* a single Zn adatom on two layers of pseudomorphic Zn on Cu(111): r²SCAN+rVV10 (remark: the added element's arrangement is assumed) distance to the nearest Zn atom (at the easiest hop's saddle) 2.72 Å, height above the clean surface's outermost atom (at the easiest hop's saddle) 2.49 Å, Bader charge (at the easiest hop's saddle) 0.03 e, magnitude of its Hirshfeld spin moment (at the easiest hop's saddle) 0.00 μB
* single Ru adatom on the Zn(0001) surface: r²SCAN+rVV10 distance to the nearest Zn atom (at the easiest hop's saddle) 2.40 Å, height above the clean surface's outermost atom (at the easiest hop's saddle) 1.60 Å, Bader charge (at the easiest hop's saddle) -0.26 e, magnitude of its Hirshfeld spin moment (at the easiest hop's saddle) 1.66 μB